Computed values

transition-state theory on r2SCAN+rVV10 (no better than guessing on published processes) gives the initial uptake of MoOCl4 after the inhibitor (dimethylamino)trimethylsilane (100 Pa; a full layer wherever it stays) on clean TiN(100) vs. a-SiO2 with 4.1 OH/nm² (precursor at 10 Pa) (remark: this method missed its lab check on sticking probabilities; first steps on ideal surfaces, not a film's selectivity; one patch of a glass that a learned potential made; the slab has a lower form; this approach missed its lab check on selectivity) a log₁₀(r(TiN(100))/r(SiO2)), T = 250 °C of 18.9.